Computed values

When a C vacancy with added 2 H near the interface of nitrided SiO2 on the polar faces of 4H-SiC (3.8 Å from interface 1 into the 4H-SiC, Si-face (0001) 4H-SiC in contact with nitrided SiO2) is calculated with TASK (remark: one site in one model; a metastable level in HSE06; the same calculation in HSE06 missed its lab check), the defect level (0/-1) above E_V of 4H-SiC is 2.85 eV and the defect level (-1/-2) above E_V of 4H-SiC is 2.61 eV. When the C interstitial near the Al2O3/4H-SiC(0001) interface (3.1 Å from interface 1 on the amorphous Al2O3 side, Si face (0001) of 4H-SiC, q = +2: 1 Al + 2 O bonds, q = -4: 4 Al bonds) is calculated with HSE06 (remark: one site in one model; includes a wider rearrangement of the stack; the defect moves or rebonds away from this site; not converged with the cell's size; its depth differs with its charge; this method missed its lab check), the defect level (-3/-4) above E_V of 4H-SiC is 2.18 eV, the E_C − E(-3/-4) for 4H-SiC is 0.95 eV, the Fermi level above the amorphous Al2O3 VBM at which charge states -3 and -4 have equal formation energy is 4.08 eV and the E_C − E_t (-3/-4, a-Al2O3) is 1.36 eV.